First-principles data

- C7H7Cl2CuN7 in P-1, under 3 GPa: rVV10 (remark: without LO-TO splitting) highest phonon wavenumber at q = 0 (without LO–TO splitting) 3140 cm-1
- Au2CoSc3 in P4/mmm: LDA E_form -0.72 eV atom⁻¹
- SrPtAl2 in P21/m: GGA-PBEsol mean atomic volume 21.7 Å^3/atom
- Ge6SiC in P3m1: r²SCAN mean atomic volume 19.8 Å^3/atom
- Ti3Ni4 in I4/mmm: HSE density of states N(E) averaged over approximately EF ± 0.2 eV 0.627 states/eV per atom
- RuPbO3 in P6_3/mmc, in the BaRuO3 lattice: GGA-PBEsol magnetic moment per atom 0.13 Bohr magnetons per atom
- BiSnAu2 in Amm2: GGA-PBEsol total-energy difference E − E(ordered Pmmn) 21.01 meV/atom
- WCdBa2O6 in Fm-3m, in the Ba2ZnWO6 lattice: HSE computed Eg 4.48 eV
- Ta2W2Ir in I4/mmm: r²SCAN E_form -0.24 eV atom⁻¹
- Ga4PAsSb2 in Amm2, at 1 GPa: B3PW91 mean atomic volume 24.9 Å^3/atom
- Al4InP4Sb in R3m, biaxially strained by +3% in the (0001) plane: HSE computed Eg 1.22 eV
- GaNi2Co in P4/mmm: GGA-PBEsol single-crystal elastic constant C12 194.0 GPa, single-crystal elastic constant C13 174.3 GPa, single-crystal elastic constant C33 283.7 GPa, single-crystal elastic constant C44 124.5 GPa, maximum site-projected spin moment 1.200 Bohr magnetons, magnetocrystalline anisotropy energy (positive for an easy axis) 0.084 meV/atom
- RuUB4 in Cmmm, under uniaxial strain of +3% in the [001] direction: MS-B86bl density of states N(E) averaged over approximately EF ± 0.4 eV 0.941 states/eV per atom, strain energy 10.06 meV/atom, σ_uniaxial (tensile > 0) 10.73 GPa
- SnAl2SrO6 in R32: optB88-vdW electron effective mass 0.28 m0
- Sb4Se3 in R-3m, biaxially strained by +1.5% in the (0001) plane: rev-vdW-DF2 mean atomic volume 28.5 Å^3/atom
- Sr2HfNiO6 in P4/mmm, -0.75% biaxial strain in the (110) plane: PET-OMat-S (machine-learned potential) mean atomic volume 12.9 Å^3/atom